Ga2TeS2 [I41md] by perturbation theory for the dielectric response (r2SCAN) => high-frequency dielectric constant ε∞ used in the polaron model 6.01
orthorhombic SrZn2O3 [Immm] by r2SCAN => high-frequency dielectric constant ε∞ used in the polaron model 4.15, static dielectric constant used in the polaron calculation 21.4
monoclinic HgCd2S3 [Cc] by perturbation theory for the dielectric response (r2SCAN) => high-frequency dielectric constant ε∞ used in the polaron model 6.54